{"formula": "Al2 N1 P1 (010)", "sg": "Cm, No. 8", "case": "5.2 Å thick layer", "xc": "r2SCAN", "E_surf [J/m²]": 1.21}
{"formula": "Cu11 La1 Ni1", "sg": "P-1, No. 2", "case": "neutral point defect V_Cu (next to 12 Cu, 1 La and 1 Ni), 26-atom cell, μ_i = μ_i(pure element)", "xc": "HSE06", "remark": "doubtful: it includes the strain energy of another functional's geometry", "energy of formation [eV]": 0.82}
{"formula": "Ca4RhAg3", "sg": "R-3m", "case": "neutral Ca interstitial, 32-atom cell, from the pure elements", "xc": "vdW-DF-C09", "remark": "doubtful: it includes the strain energy of another functional's geometry", "energy of formation [eV]": 1.91}
{"formula": "LaZnSbO", "sg": "R-3m", "case": "neutral Zn vacancy, 32-atom cell, from the pure elements", "xc": "SevenNet-0+D3(BJ) (machine-learned potential)", "energy of formation [eV]": 0.80}
{"formula": "Bi1 Sb1 Sn1 Zn1 (11-20)", "sg": "R3m, No. 160", "case": "4.5 Å thick layer", "xc": "r2SCAN", "valence band maximum below the vacuum level [eV]": 4.79}
{"formula": "Mg1 S3 Te1 Zn3", "sg": "P3m1, No. 156", "case": "neutral point defect V_Te (next to 4 Zn), 48-atom supercell", "xc": "SCAN0", "calculated maximum bandgap in the neighbourhood of the Fermi energy [eV]": 1.978, "calculated energy gap between occupied and unoccupied states [eV]": 1.978}
{"formula": "Mg1 Nb2 O8 Zr1", "sg": "P2, No. 3", "case": "neutral point defect V_O (site 3 of 4), 48-atom supercell", "xc": "HSE06", "remark": "doubtful: two programs disagree under PBEsol", "net spin magnetic moment per cell [μ_B]": 2}
{"formula": "Ir1 Ru2 Sc3 (10-10)", "sg": "P-3m1, No. 164", "case": "7.8 Å thick layer", "xc": "MS-PBEl", "remark": "doubtful: it includes the strain energy of another functional's geometry", "E_surf [J/m²]": 2.28}
{"formula": "ZrMoWO8", "sg": "Cm", "xc": "HSEsol", "remark": "doubtful: it includes the strain energy of another functional's geometry", "E_mix (ref. ZrMo2O8 and ZrW2O8, both C2/m) [meV per atom]": 2.536}
{"formula": "Nb1 Ni1 Rh1 (100)", "sg": "Amm2, No. 38", "case": "9.6 Å thick layer", "xc": "LDA", "electronic density of states near the Fermi level (within about 0.2 eV) [states/eV per atom]": 0.802}
{"formula": "Nb1 Ti1", "case": "(110) film, approximately 10 Å thick", "xc": "HSE06", "electronic density of states near the Fermi level (within about 0.2 eV) [states/eV per atom]": 1.152}
{"formula": "Mg2 Nb2 O7 (110)", "sg": "C2/m, No. 12", "case": "10.4 Å thick layer", "xc": "r²SCAN+SOC", "E_vac − E_CBM [eV]": 3.77}
{"formula": "Co3Ni", "sg": "Pmmn", "case": "(100) surface, 7.9 Å film", "xc": "r2SCAN", "electronic density of states near the Fermi level (within about 0.2 eV) [states/eV per atom]": 0.797, "spin polarization P close to the Fermi level [%]": -67.63, "highest spin moment of any atom [μ_B]": 1.923}
{"formula": "Fe3 Sn1 (111)", "sg": "Pm-3m, No. 221", "case": "4.3 Å thick layer", "xc": "PBEsol+DMFT", "largest persistent d-electron local moment in the paramagnet [μ_B]": 2.119, "largest instantaneous d-shell magnetic moment [μ_B]": 2.523}
{"formula": "Al8 Y1 Zr3", "sg": "P3m1, No. 156", "case": "vanadium incorporated on the Zr sublattice (next to 12 Al, 3 Y and 1 Zr), 1 out of 9", "xc": "r2SCAN", "electronic density of states near the Fermi level (within about 0.4 eV) [states/eV per atom]": 0.347, "spin polarization P close to the Fermi level [%]": -0.94, "net spin magnetic moment per cell [μ_B]": 2.616, "highest spin moment of any atom [μ_B]": 2.586}
{"formula": "Z phase (NbCrN)", "case": "(110) surface, 10.6 Å thick layer", "xc": "HSE06", "electronic density of states near the Fermi level (within about 0.2 eV) [states/eV per atom]": 0.278}